First-principles data

crystal; space group; system; functional; remark; result
Cu4SiP8; I41/a; As on P's site, site 16f at 0.09 0.14 0.37, in the growth that favours it most; r2SCAN with HSE06 band edges; -; formation energy with Fermi level at valence band top (charge 0) 0.14 eV
L-Mg2NF; -; nitrogen vacancy defect, in the growth environment that most promotes this defect; r2SCAN with HSE06 band edges; further charges may be stable; "formation energy with Fermi level at valence band top (charge +3) -2.36 eV; formation energy with Fermi level at valence band top (charge +2) -1.73 eV; formation energy with Fermi level at valence band top (charge +1) -0.49 eV; formation energy with Fermi level at valence band top (charge 0) 3.07 eV"
ZnSnAsP; I212121, #24; tin vacancy defect, in the growth environment that most promotes this defect; r2SCAN with HSE06 band edges; -; "formation energy with Fermi level at valence band top (charge +2) 1.64 eV; formation energy with Fermi level at valence band top (charge +1) 1.86 eV; formation energy with Fermi level at valence band top (charge 0) 1.74 eV; formation energy with Fermi level at valence band top (charge -1) 3.48 eV; formation energy with Fermi level at valence band top (charge -2) 4.76 eV; formation energy with Fermi level at valence band top (charge -3) 5.85 eV"
La4Al2O9; P21/c; O vacancy, site 4e at 0.43 0 0.11, in the growth that favours it most; r2SCAN with HSE06 band edges; further charges may be stable; "formation energy with Fermi level at valence band top (charge +2) -6.88 eV; formation energy with Fermi level at valence band top (charge +1) -3.33 eV; formation energy with Fermi level at valence band top (charge 0) 1.47 eV"